First-principles data

Compound	Space group	Case	Functional	Remark	Result
F/NiSi(010) (coverage 10.6 atoms nm⁻², clean starting surface, Pnma cell with b shortest)	-	removal of one surface atom as SiF4(g), 1.13 nm² cell	r2SCAN+rVV10	not checked against measurements; a rebuilt layer, which a real surface needn't reach; an upper bound; the starting surface has a lower form	removal energy (at the easiest site found, with any ligands taken from the surface) 1.12 eV
hydroxylated (0001) surface of α-Al2O3 with a bridging OH density of 15.3 nm⁻²	-	etch step *Al + *OH + HF(g) + NH3(g) → *Al-F + H2O(g) + NH3(g) (HF turning OH into H2O, with NH3 as the proton's relay), 1.37 nm² cell	r2SCAN+rVV10	-	zero-point correction to the activation barrier (from the adsorbed state) 0.04 eV; zero-point correction to the transition-state energy (relative to the separated reactants) 0.20 eV; zero-point correction to the co-adsorption energy of both molecules before reaction 0.16 eV
monoclinic HfO2	-	arsenic-for-oxygen substitution (As_O), on the O site with 4 Hf neighbours at a mean 2.20 Å, net spin 0 μB at charge +5 and 1 μB at charge +4, in a metastable form at charge +5	HISS	it has rearranged away from the named sites; one charge is never the lowest (negative U); an unsure charge correction; such values missed their lab check	emission width at 0 K (electron capture at charge +5) 0.57 eV
clean (110) surface of RuAl	-	Cl atom (in Cl3Hf; bonded to Hf; Cl-Hf 2.38 Å) of reacted HfCl4 (split into Cl3Hf (on Al and Ru) and Cl (on Al and Ru)), coverage 1.00 per nm²	r2SCAN on r2SCAN+rVV10 geometries	other products may be lower	Bader charge of Cl (ground state) -0.64 e; Bader charge of Cl (with the core hole, counting its charge) 0.00 e; adsorbate's gain of Bader electrons with the core hole (which overstates the charge transfer) 0.56
gaseous MnI	-	name: manganese monoiodide	ωB97M-V//ωB97X-D3(BJ)	-	ground-state spin multiplicity 7
gas-phase dissociative electron attachment e⁻ + SeHEt → SeH⁻ + C2H5	-	-	ωB97M-V//ωB97X-D3(BJ)	not checked against measurements	thermochemical threshold energy at 0 K 0.50 eV
the gas-phase dissociative electron attachment e⁻ + GaOBr → GaBr⁻ + O	-	-	PBE0-D3(BJ)//ωB97X-D3(BJ)	not checked against measurements	thermochemical threshold energy at 0 K 2.60 eV
hydrogen interstitial defect in a-In-Ga-O, In/Ga = 2/1	-	Fermi level at the conduction band minimum, against ½H2	DD-PBE0	a learned potential made the glass; not checked against measurements	standard deviation over samples of the formation energy at the most stable site (charge +1) 0.13 eV; standard deviation over samples of the formation energy at the most stable site (charge -1, counting only the hydride at -1) 0.21 eV
SiCl3* dissociation into SiCl2* + Cl* on ScSi(010) (Sc/Si termination, c < a < b setting)	-	-	RPBE//rev-vdW-DF2	not checked against measurements; the program warned about an electronic state	reaction energy (each species adsorbed separately) -1.18 eV
GaP	F-43m	Sb on P's site at the antiphase boundary on (110), after sliding sideways from the ideal structure, charge 0, relative to its site in the bulk	PBEsol on rescaled r2SCAN geometries (VASP)	not checked against measurements; the reference site may not be converged	site energy (1.0 Å from the fault's middle, beside 1 P and 3 Ga) -0.157 eV; site energy (2.9 Å from the fault's middle, beside 4 Ga) 0.092 eV
adsorbate-free TiN(100)	-	reaction MoO2Cl2 → MoO2Cl* + Cl* (dissociative adsorption), 1.16 nm² cell	RPBE//r2SCAN+rVV10	r2SCAN+rVV10 missed its lab check on barriers	activation barrier (from the adsorbed state) 0.77 eV; transition-state energy (relative to the separated reactants) -1.67 eV; reverse barrier 0.35 eV
Mo(CO)6* → Mo(CO)5* + CO* on Si-terminated Mo3Si(110)	-	-	harmonic transition-state theory on rev-vdW-DF2	this method missed its lab check on barriers	log10 of the forward rate constant in s⁻¹ (200 °C) 4.9; log10 of the forward rate constant in s⁻¹ (300 °C) 6.1; log10 of the forward rate constant in s⁻¹ (400 °C) 7.0; log10 of the reaction probability per collision from the gas (300 °C) -7.4
otherwise H-covered Si(110)	-	band of the bend of SiH bonded to two Cl and Si (the lower in wavenumber of 2 such; one mode per cell) at the reacting site after the step SiHCl3(g) → SiHCl2* + Cl* (at two bonded surface atoms (bare Si and bare Si)), 1.3 nm² cell	GGA-PBEsol	not checked against measurements; the product may have lower forms	infrared intensity (per cell, field normal to the surface) 48 km/mol
one N atom replacing one O atom in amorphous In-Zn oxide (In:Zn atomic ratio 1:2)	-	at an O site originally bonded to Zn at 2.00 Å, In at 2.08 Å, Zn at 2.09 Å, In at 2.09 Å	r2SCAN meta-GGA	a learned potential made the glass; not checked against measurements, and a related check on crystals missed; a single hole may be bound too weakly; one site in one model; may include the glass's own relaxation; includes a lasting rearrangement of the glass	effective correlation energy U -0.26 eV
melt-quenched amorphous InGaZnO4 (quench rate 270 K/ps)	-	O atom (bonded to 2 In and 1 Ga; 3.66 Å from the defect) at an O vacancy (charge +2; the missing O was bonded to 1 In, 1 Ga and 1 Zn; nearest metals Zn at 2.0 Å, In at 2.3 Å, Ga at 2.5 Å, Zn at 3.1 Å and In at 3.3 Å)	r2SCAN meta-GGA	not checked against measurements; a learned potential made the glass; without the cell's charged background, about 0.2 eV higher per unit of positive charge; with the core hole its sign may differ	initial-state O 1s binding-energy shift (relative to its element's mean in the defect-free film) 0.01 eV; initial-state O 1s binding-energy shift (relative to the same atom without the defect) -0.03 eV
bare (0001)-oriented β-Si3N4 surface	-	surface Si atom (bonded to 3 N, and to Cl of the adsorbate; 0.2 Å below the adsorbate-free surface's top heavy atom) beside reacted SiH2Cl2 (split into ClH2Si (on N and Si) and Cl (on Si)), coverage 0.67 per nm²	PBEsol ΔSCF on r2SCAN+rVV10 geometries	its lab check passed, but had no case like this; the surface is metastable, as it has a lower form; other products may be lower	core-level Si 2p3/2 binding energy (from the vacuum level of the adsorbate-free surface, calibrated to one measured line) 107.82 eV; core-level Si 2p3/2 binding-energy shift (relative to the substrate's own line) 1.09 eV